{"compound": "MgZrCoPt", "space_group": "F-43m", "method": "r2SCAN meta-GGA", "shortest Mg–Co bond length [Å]": 2.77, "shortest Mg–Pt bond length [Å]": 2.77, "shortest Zr–Co bond length [Å]": 2.77}
{"compound": "YCu3Rh4O12", "space_group": "Im-3, cubic", "method": "r2SCAN meta-GGA", "shortest Cu–O bond length [Å]": 1.88, "shortest Rh–O bond length [Å]": 2.00, "shortest Y–O bond length [Å]": 2.56}
{"compound": "C16H14N4NiO6S4", "space_group": "P-1, triclinic", "method": "r2SCAN+rVV10", "shortest O–H bond length [Å]": 0.99, "shortest N–H bond length [Å]": 1.04, "shortest C–H bond length [Å]": 1.08, "shortest C–O bond length [Å]": 1.23, "shortest C–N bond length [Å]": 1.28, "closest C–C contact distance [Å]": 1.37}
{"compound": "MnZr6Cl15", "space_group": "Im-3m, cubic", "method": "r2SCAN+rVV10", "shortest Mn–Zr bond length [Å]": 2.45, "shortest Zr–Cl bond length [Å]": 2.55}
{"compound": "La6Ga2Sn", "space_group": "Immm, orthorhombic", "method": "r2SCAN meta-GGA", "closest Ga–Ga contact distance [Å]": 2.58, "shortest La–Ga bond length [Å]": 3.10, "shortest La–Sn bond length [Å]": 3.35}
{"compound": "Sc8Fe2In", "space_group": "Imm2, orthorhombic", "method": "r2SCAN meta-GGA", "shortest Sc–Fe bond length [Å]": 2.55, "shortest Sc–In bond length [Å]": 2.86}
{"compound": "RbKSnSe2S", "space_group": "P-1", "method": "r2SCAN+rVV10", "shortest Sn–S bond length [Å]": 2.47, "shortest Sn–Se bond length [Å]": 2.47, "shortest K–Se bond length [Å]": 3.25, "shortest Rb–Se bond length [Å]": 3.44}
{"compound": "ScMoCr4", "space_group": "F-43m, cubic", "method": "r2SCAN meta-GGA", "closest Cr–Cr contact distance [Å]": 2.43, "shortest Mo–Cr bond length [Å]": 2.86, "shortest Sc–Cr bond length [Å]": 2.86}
{"compound": "Nd2GdAuO6", "space_group": "P-1, triclinic", "method": "r2SCAN meta-GGA", "shortest Au–O bond length [Å]": 2.00, "shortest Nd–O bond length [Å]": 2.32, "shortest Gd–O bond length [Å]": 2.33}
{"compound": "FeNi6As", "space_group": "P4/mmm, tetragonal", "method": "r2SCAN meta-GGA", "shortest Fe–Ni bond length [Å]": 2.48, "closest Ni–Ni contact distance [Å]": 2.48, "shortest Ni–As bond length [Å]": 2.50}
{"compound": "RbV(SO4)2", "space_group": "R-3, rhombohedral", "method": "r2SCAN+U", "shortest S–O bond length [Å]": 1.45, "shortest V–O bond length [Å]": 2.01, "shortest Rb–O bond length [Å]": 2.97}
{"compound": "Sc3CuGa3Ge2", "space_group": "P-62m, hexagonal", "method": "r2SCAN meta-GGA", "shortest Cu–Ga bond length [Å]": 2.54, "shortest Ga–Ge bond length [Å]": 2.62, "shortest Sc–Cu bond length [Å]": 2.70}
{"compound": "Rb2Cu2ScS4", "space_group": "C2/m, monoclinic", "method": "r2SCAN meta-GGA", "shortest Cu–S bond length [Å]": 2.31, "shortest Sc–S bond length [Å]": 2.60, "shortest Rb–S bond length [Å]": 3.32}
{"compound": "YCuGeTe3", "space_group": "Pnma, orthorhombic", "method": "r2SCAN+rVV10", "shortest Cu–Te bond length [Å]": 2.56, "shortest Cu–Ge bond length [Å]": 2.63, "shortest Y–Te bond length [Å]": 3.09}
{"compound": "Ba2YPt4Sn3", "space_group": "P-4m2", "method": "r2SCAN meta-GGA", "shortest Pt–Sn bond length [Å]": 2.70, "shortest Y–Pt bond length [Å]": 2.83, "shortest Ba–Pt bond length [Å]": 3.51}
{"compound": "Fe2Pt8Ag", "space_group": "C2/m", "method": "r2SCAN meta-GGA", "shortest Fe–Pt bond length [Å]": 2.63, "shortest Pt–Ag bond length [Å]": 2.77}